Simulation summary

Calculations on NdSCl (space group P2₁/c, #14) with r2SCAN+rVV10 yield a maximum acousto-optic figure of merit M2 for longitudinal waves of 35.57 10⁻¹⁵ s³/kg, a highest value of the Brillouin figure n⁷p²/(ρv) of 857.3 10⁻⁹ m² s/kg, a pressure derivative of the average refractive index (dn/dP) of 17.26 10⁻³ per GPa and a maximum stress-optic coefficient of 40.9 per TPa.

With r2SCAN+rVV10, we obtain for the (20-1) surface of Al4SiO8 (space group C2/m) a VBM depth below vacuum of 8.51 eV.

With r2SCAN+rVV10, we obtain for Pr₂SiO₄(CN₂) (space group P1̄, #2) an E_f of -2.59 eV per atom.

Calculations on Mg₂TeSe (space group R3m, #160) with HSEsol yield a calculated smallest direct gap of 2.55 eV, a calculated Eg^SOC of 2.26 eV and a crystallographic density Dx of 3.62 g/cm^3.

Calculations on stannite Cu₂CdSiTe₄ (temperature: 600, bands: hse06, doping: 19) with Boltzmann transport at a constant relaxation time (r2SCAN's bands fitted to HSE06's, with spin-orbit coupling) yield a thermoelectric power from the band structure alone for 10¹⁹ holes/cm³ at 600 K of 341 μV K⁻¹, a transport effective mass at a hole density of 10¹⁹ cm⁻³ and 600 K of 0.47 mₑ, a Fermi surface complexity factor at a hole concentration of 10¹⁹ cm⁻³ and 600 K of 1.8, a p-type power factor maximised over carrier concentration at 600 K for a 10 fs scattering time of 16.2 μW/(cm K²), a peak thermoelectric power factor (PF) for holes along the most favourable axis at 600 K with a constant relaxation time of 10 fs of 16.4 μW/(cm K²) and a p-type power factor anisotropy at 600 K (best-axis peak over worst-axis value at the same doping) of 1.0.

With HSE06 hybrid DFT, we obtain for chalcopyrite silver gallium telluride (temperature: 300) a largest principal value of the lattice thermal conductivity tensor at 300 K (HSE06, phonon BTE) of 2.08 W/(m·K), an orientation-averaged phonon thermal conductivity at 300 K excluding phonon-isotope scattering (BTE with the HSE06 hybrid functional) of 2.09 W/(m·K), a relative contribution of four-phonon processes to the scattering of heat-carrying modes at 300 K, from the Boltzmann transport equation with HSE06 of 21.8 %, a phonon mean free path at 50% cumulative lattice thermal conductivity at 300 K (BTE, HSE06) of 100.5 nm, a κph(300 K) along a from HSE06 Boltzmann transport calculations of 2.08 W/(m·K) and a b-axis lattice thermal conductivity at 300 K (HSE06, phonon BTE) of 2.08 W/(m·K). As measured, AgGaTe2 (I-42d) has a thermal conductivity of 1 W/(m K) (chalcopyrite, 300 K).

With r2SCAN meta-GGA, we obtain for Fe₃Rh (space group P4/mmm, #123) a bulk modulus B of 203 GPa.

Calculations on B2 IrAl (space group Pm-3m) with r2SCAN meta-GGA yield an atomic volume of 13.4 Å³/atom.

With strained cells' stresses (r2SCAN+rVV10), we obtain for Zn₂TeS (space group I4̄2d, #122) (temperature: 600, bands: hse06, carriers: holes, doping: 19) an AMSET input longitudinal modulus of 105 GPa.

Calculations on Hg₃TeS₂ (space group C2, #5) with r2SCAN+rVV10 yield a bulk modulus B of 23 GPa.

Calculations on MgBeSe₂ (space group I4̄2d, #122) with HSE06 hybrid DFT yield a calculated smallest direct gap of 3.65 eV, a crystallographic density Dx of 3.72 g/cm^3 and a decomposition energy (negative if stable) of 45 meV per atom.

With the Boltzmann equation for a metal (r2SCAN, scaled by Ziman's formula, with PBEsol's spin-orbit correction), we obtain for CoPd₂Te₂ (space group Ibam, #72) a phonon-limited resistivity at 77 K from the Ziman formula (r2SCAN, including any spin-orbit correction) of 4.13 μΩ-cm.

With r2SCAN meta-GGA, we obtain for Sc₆CoSb₂ (space group P6̄2m, #189) an E_f of -0.66 eV per atom.

With r2SCAN meta-GGA, we obtain for V₆FeGe (space group Pm3̄, #200) a magnetization M of 0.00 Bohr magnetons per atom.

With r2SCAN meta-GGA, we obtain for Ba₂IrO₅ (space group Pnma, #62) a shear modulus of elasticity of 48 GPa and a Young's modulus of elasticity of 123 GPa.

Calculations on Zn2Sn2SbP3 (space group C2) with HSE06 hybrid DFT yield a calculated E_gap of 1.02 eV.